Calculated properties

Q: What does r²SCAN on HSE06 geometries give for the In_Si-Sn_Si complex in diamond cubic Si (charge 0, spin 1/2, about C3v symmetry, nucleus: Sn with 3 Si at 2.52 Å and 1 In at 2.80 Å, part of the defect and with the most spin) (remark: the isotropic part lacks core polarization)?
A: The isotropic ¹¹⁹Sn hyperfine coupling a is -87.6 MHz and the axial ¹¹⁹Sn hyperfine coupling b (A∥ = a + 2b) is -249 MHz.

Q: What does HSE06 give for C on Si's site near the interface of nitrided SiO2 on the polar faces of 4H-SiC (5.8 Å into the 4H-SiC from interface 1, the Si face, (0001), of 4H-SiC against nitrided SiO2, at a site bonded to 4 C) (remark: one site in one model; this method missed its lab check)?
A: The effective correlation energy U (charge +1) is 0.26 eV, the effective correlation energy U (charge 0) is 3.59 eV and the effective correlation energy U (charge -1) is -0.15 eV.

Q: What does r²SCAN ΔSCF on r²SCAN+rVV10 geometries give for a C atom (in a molecule with no bond to the surface; bonded to 3 H and Si; one of 3 alike) of intact adsorbed SiMe3(NMe2) on InGaZnO4 (amorphous, 6.9 surface OH per nm²) (coverage = 0.86/nm2) (remark: its lab check passed, but had no case like this; one small patch, and a learned potential made the glass; the surface is metastable, as it has a lower form)?
A: The core-level C 1s binding energy (from the vacuum level of the adsorbate-free surface, calibrated to one measured line) is 288.51 eV.

Q: What does harmonic transition-state theory on optB88-vdW//rev-vdW-DF2 give for CCN(ads) → CN(ads) + C(ads) on Ir(211) (remark: the same calculation in rev-vdW-DF2 missed its lab check on barriers)?
A: The log10 of the forward rate constant in s⁻¹ (200 °C) is 2.8, the log10 of the forward rate constant in s⁻¹ (300 °C) is 4.6, the log10 of the forward rate constant in s⁻¹ (400 °C) is 5.9 and the log10 of the backward rate constant in s⁻¹ (300 °C, per site at unit coverages) is 0.6.

Task: estimate the r²SCAN result for a freestanding 0.62 nm thick membrane with (111) surface orientation, made of Ni1 Si2 (space group Fm-3m) (6-atomic-layer slab, both surfaces Si-terminated, unrelaxed spacing of 0.78 Å to the subsurface Ni layer, ordered O adlayer (8 atoms/nm²) on the top surface, T = 300 K, transport along [1-21]) (remark: not checked against measurements; for the clean film: a slightly lower magnetic state may exist).
Answer: ratio to the clean film's ballistic conductance (along the same crystal direction) 0.622

Q: What does scalar-relativistic Hartree-Fock give for an isolated pair of neutral Ga and Au atoms (lowest electronic state found, head-on collision, by centre-of-mass energy) (remark: not checked against measurements)?
A: The distance of closest approach (at 1000 eV) is 0.673 Å and the distance of closest approach (at 3000 eV) is 0.4971 Å.

Task: estimate the RPBE at r²SCAN's lattice result for H_i in zinc-blende SiGe (space group F-43m) (ordered alloy phase, net charge +1, trigonal (C3v) defect symmetry).
Answer: bond length H-Si (at the defect, 64-site cell, one k-point) 1.560 Å

Task: estimate the r²SCAN with semicore states result for an O atom (bonded to 2 In and 1 Ga at 1.80 to 2.19 Å) in amorphous indium gallium oxide with an atomic In:Ga ratio of 2:1 (non-defective cell, melt-quench realization 1) (remark: such values missed their lab check; a learned potential made the glass).
Answer: quadrupole coupling C_Q of ¹⁷O 5.04 MHz